PET-OMAD-S (machine-learned potential) predicts that a neutral Te interstitial in Cd2TeS in P-4m2 (32-atom cell, from the pure elements) has an E$_{f}$ of 1.4 eV.
DFT-r2SCAN gives hexagonal LuPtIn in P$\bar{6}$2m a density of 12.88 g/cc, a mean NN distance of 2.842 Å, a lattice parameter a of 7.574 Å, a unit-cell edge length c of 3.775 Å and a mean bond length at the In site for 4-fold coordination of 2.787 Å.